DFT results

compound; space group; system; functional; remark; ²⁹Si Fermi contact term [MHz]; ²⁹Si anisotropic hyperfine parameter b (with A∥ = a + 2b) [MHz]
diamond cubic Si; Fd-3m; C–F defect pair (C_{Si}–F_{i}), charge 0, spin 1/2, about Cs symmetry, nucleus: Si with 4 Si at 2.33 to 2.39 Å, 2.39 Å from the atom with the most spin, mean of 2 alike; DD-PBE0 on HSE06 geometries; "this charge is never the stable one; probably depends on the cell's size; the isotropic part lacks core polarization"; -47.6; -2.25
4H-SiC; -; Cl–vacancy defect pair (ClC–VSi), 4H polytype, charge 0, spin 1/2, on the hexagonal site of C and the quasi-cubic site of Si, about C1 symmetry, nucleus: Si with 4 C at 1.84 to 1.90 Å, 1.84 Å from the atom with the most spin, the lower in isotropic coupling's size of 2 such; r2SCAN on HSE06 geometries; the isotropic part lacks core polarization; 26.8; -1.19
alpha-quartz SiO2; P3_221; interstitial H atom (H_{i}), charge 0, spin 1/2, about C2 symmetry, nucleus: Si with 4 O at 1.61 to 1.62 Å, 2.47 Å from the atom with the most spin, mean of 2 alike; HSE06; "this charge is never the stable one; the isotropic part lacks core polarization"; 3.85; -0.60